Calculated properties

lanthanum titanium aluminum germanide LaTiAlGe2 (space group I-4m2), point defect Mo(Ti), 1-in-5 replacement by r2SCAN => substitutional energy 1.3 eV
Zr5Si2As (space group Fmmm), neutral point defect Si(i), 32-atom supercell, elemental reference states by HSE06 (remark: doubtful: it includes the strain energy of another functional's geometry) => defect formation energy 2.0 eV
thorium zirconium titanium oxide ThZrTiO6 (space group Cm) by PBEsol => low-frequency dielectric constant 35
Ru3IrCu2Al6 (space group P4mm) by r2SCAN => unit cell dimension a 2.997 Å, c-axis length 17.62 Å
intermetallic Mn5Ir(10-10) surface (space group P-62m), 11.3 Å thick by r2SCAN (remark: doubtful: it includes the strain energy of another functional's geometry) => surface energy 3.3 J/m^2
VNi5In (space group P4/mmm), neutral V-on-Ni antisite (10-fold site), 28-atom cell by r2SCAN => density of electronic states g(E) within roughly 0.4 eV on either side of the Fermi level 0.657 states/eV per atom, electron spin polarization in an energy window around EF 2.11 %, total magnetization of the cell 3.398 μ_B, maximum site-projected spin moment 1.732 μ_B
H3SeBr (space group R3m) by rev-vdW-DF2 (remark: doubtful: it relaxed to a cell whose proportions differ from the given one's by over 8%) => bulk modulus K 17 GPa
CdIn5Ga2As6Sb2 (space group Cm), distant dopant pair by PBEsol => calculated occupied-unoccupied gap 0.000 eV
Nb4WC2N3 (space group P3m1), point defect Si(C) (site 2 of 2), doped with 25% silicon by r²SCAN+SOC => density of electronic states g(E) within roughly 0.4 eV on either side of the Fermi level 0.319 states/eV per atom
ordered AlP0.4As0.2Sb0.4(1 0 0) surface (space group Imm2), 6.1 Å thick by PET-OMAD-S (machine-learned potential) => surface energy 0.8 J/m^2
yttrium indium vanadium oxide YInV2O8 (space group I-4m2) by TM => calculated E_gap 2.9 eV
ordered Cd0.8Zn0.2Se0.8Te0.2 (space group Cm) by HSE06 => calculated maximum bandgap in the neighbourhood of the Fermi energy 1.329 eV, calculated occupied-unoccupied gap 1.329 eV